Computed values

Q: What does DFT (PBE) give for monoclinic Ba2BiTaO6 (remark: doubtful)?
A: The hole mass (harmonic mean over directions) is 0.435 m_e.

Q: What does GFN1-xTB (tight binding) give for orthorhombic Si3Ge2C3 (Cmm2, No. 35)?
A: The volume is 14 Å³ per atom.

Task: estimate the WC result for tetragonal MnCr2O4 (I4_1md, No. 109) (+1.5% biaxial strain in the (100) plane).
Answer: largest spin moment on one atom 4.286 μB

Task: estimate the DFT (PBEsol) result for CrMn2Ni3P3 (Amm2) (-1% biaxial strain in the (010) plane).
Answer: volume 11 Å³ per atom